## dehydrated a-SiO2 (1.4 free OH nm⁻², strained and exposed Si), MoO2Cl2 adsorbed on a full inhibitor layer of aniline (bound by aniline → C6H6N* + H*; 1.4 per nm²), cell footprint 1.45 nm², gas pressure set to 10 Pa
transition-state theory on HSE06-D3(BJ)//r2SCAN+rVV10 results
remark: not checked against measurements; one patch of a glass that a learned potential made; the slab has a lower form; with estimated vibrations
log10 of the equilibrium fractional coverage by the intact molecule, ignoring reactions (400 °C): -8.6